Calculated properties

compound  space group  system  theory  remark  result
Au1 Mo1 Ti2  Fm-3m, no. 225  -  r2SCAN+SOC  -  DOS within ~0.4 eV of E_F 0.814 states/eV per atom
Hf3 Te2  I4/mmm, no. 139  Sn incorporated on the Hf sublattice (10-fold site), 1 out of 15  rVV10  -  DOS within ~0.4 eV of E_F 0.582 states/eV per atom
Ir2 Pt1 Sc4  R-3m, no. 166  neutral Ir vacancy defect, 28 atoms per supercell  LDA  -  DOS within ~0.4 eV of E_F 0.573 states/eV per atom
C1 Pt1 Sc3  Imma, no. 74  neutral Pt antisite on the Sc site (15-fold site), 30 atoms per supercell  r2SCAN-L  -  DOS within ~0.4 eV of E_F 0.689 states/eV per atom
Mg4As3  I-43d  neutral As vacancy, 56-atom cell  optB88-vdW  -  DOS within ~0.4 eV of E_F 0.399 states/eV per atom
Si4 Ta1 W1  C2/m, no. 12  -  r2SCAN+SOC  -  DOS within ~0.4 eV of E_F 0.231 states/eV per atom
Al4 La1 Sc1  F-43m, no. 216  -  LAK  -  DOS within ~0.4 eV of E_F 0.542 states/eV per atom
Au6 Ge1 Si1 Y4  Fmm2, no. 42  -  vdW-DF2  -  DOS within ~0.4 eV of E_F 0.490 states/eV per atom
Al4 C5 Ta2  C2/m, no. 12  neutral Al vacancy defect (4-fold site), 33 atoms per supercell  HSE12  -  DOS within ~0.4 eV of E_F 0.221 states/eV per atom
Ga2 In3 Te5  C2/m, no. 12  -  r2SCAN+D3(BJ)-ATM  -  DOS within ~0.4 eV of E_F 0.396 states/eV per atom
Ga4 Ni1 Sc1  P21/m, no. 11  -  optB88-vdW  -  DOS within ~0.4 eV of E_F 0.315 states/eV per atom
Ge3 S3 Sc2 Te3  R3m, no. 160  -  r2SCAN+rVV10  -  DOS within ~0.4 eV of E_F 0.240 states/eV per atom
CoPdZn6  P4/mmm  Au substituting for Pd, 1 in 4  MS-PBEl  -  DOS within ~0.4 eV of E_F 0.466 states/eV per atom
Ga1 In6 Se3 Te4  Cm, no. 8  neutral Se antisite on the Te site (site 2 of 4), 42 atoms per supercell  HSE06  -  DOS within ~0.4 eV of E_F 0.325 states/eV per atom
Nb1 S3 Se5 W3  Cm, no. 8  neutral W vacancy defect (site 2 of 3), 24 atoms per supercell  r2SCAN+rVV10  doubtful: the cell, or its vacuum, may be too small for this result  DOS within ~0.4 eV of E_F 0.140 states/eV per atom
BaPtGa3  C2/c  Cd substituting for Ga (5-fold site), 1 in 18  r²SCAN  -  DOS within ~0.4 eV of E_F 0.441 states/eV per atom
TiMo7  P4/mmm  V substituting for Mo (site 2 of 4), 1 in 28  BEEF-vdW  -  DOS within ~0.4 eV of E_F 0.609 states/eV per atom
In7 Pd3  Im-3m, no. 229  -  r2SCAN+D3(BJ)  -  DOS within ~0.4 eV of E_F 0.211 states/eV per atom
In6 N1 P1 Sb4  Pmm2, no. 25  neutral In vacancy defect (next to 2 N), 24 atoms per supercell  HSE06  -  DOS within ~0.4 eV of E_F 0.201 states/eV per atom
Fe2 Nb1 P2 Zr1  Pmn21, no. 31  -  r²SCAN  -  DOS within ~0.4 eV of E_F 0.584 states/eV per atom; Hill shear modulus 139.7 GPa; VRH-averaged elastic modulus E 350.0 GPa; ZrFeP–NbFeP mixing energy (Pnma endmembers as reference) 6.622 meV/atom; polycrystalline Poisson's ratio ν (Hill average) 0.252; polycrystalline longitudinal sound velocity 7.490 km/s
Co2 Ni1 Zr2  Immm, no. 71  -  r²SCAN  -  DOS within ~0.4 eV of E_F 1.076 states/eV per atom
Br2 Co1 O2 Sr2  I4/mmm, no. 139  N incorporated on the O sublattice, 1 out of 10  HSE06+D3(BJ)  -  DOS within ~0.4 eV of E_F 0.006 states/eV per atom; total spin moment m_s of the cell 14 μ_B; maximum site-projected spin moment 2.609 μ_B
Ca5AuZn4  P4/mmm  Sr substituting for Ca (site 2 of 3), 10% Sr  r²SCAN  -  DOS within ~0.4 eV of E_F 0.653 states/eV per atom
Cu1 Ga4 Rh3  P4/mmm, no. 123  -  PBEsol  -  DOS within ~0.4 eV of E_F 0.352 states/eV per atom
Pd3AuTe8  C2/m  -  HSE06  -  DOS within ~0.4 eV of E_F 0.400 states/eV per atom
HfNi4Al3  R-3m  Ge substituting for Al (8-fold site), 1 in 12  AM05  -  DOS within ~0.4 eV of E_F 0.547 states/eV per atom
MoReSn2S8  P1  -  rVV10  -  DOS within ~0.4 eV of E_F 0.373 states/eV per atom
Ag3 Ga1 Sr3 Zn7  P1, no. 1  near pair  PBEsol  -  DOS within ~0.4 eV of E_F 0.434 states/eV per atom
Sr2NiTaO6  I4/m  La substituting for Sr, 1 in 8  PBEsol  -  DOS within ~0.4 eV of E_F 0.186 states/eV per atom; spin polarization near E_F 81.94 %; total spin moment m_s of the cell 5 μ_B; maximum site-projected spin moment 1.003 μ_B
Ge1 Te2 Y3  C2/m, no. 12  I incorporated on the Te sublattice (site 1 of 3), 1 out of 12  HSE06  -  DOS within ~0.4 eV of E_F 0.302 states/eV per atom
NpCo2Si2  I4/mmm  -  MVS  not the ground state  DOS within ~0.4 eV of E_F 0.793 states/eV per atom; spin polarization near E_F 26.42 %; maximum site-projected spin moment 3.325 μ_B
Ag3 Sn1  I4/mmm, no. 139  Zn incorporated on the Ag sublattice (site 1 of 2), 1 out of 24  PBEsol  -  DOS within ~0.4 eV of E_F 0.305 states/eV per atom